First-principles data

- TiRh$_4$In$_2$Ga (P4/mmm): DFT-r2SCAN cell volume per atom 15 Å^3/atom
- YAlCO (P6$_3$mc): DFT-r2SCAN cell volume per atom 13 Å^3/atom
- MgSn$_4$Se$_5$ (C2/m): DFT-PBEsol cell volume per atom 25 Å^3/atom
- Ti$_3$TaIn$_2$ (P4/mmm): DFT-PBEsol cell volume per atom 18 Å^3/atom
- Li$_2$NiIn (F-43m): PET-OMat-S (machine-learned potential) cell volume per atom 15 Å^3/atom
- SrRhO6At (P312): SCAN+rVV10 cell volume per atom 15 Å^3/atom
- ZrTiWTe$_6$ (P312): r²SCAN+rVV10 cell volume per atom 28 Å^3/atom
- Pb$_5$SnSe$_5$S (Pm): PET-OMat-S (machine-learned potential) cell volume per atom 29 Å^3/atom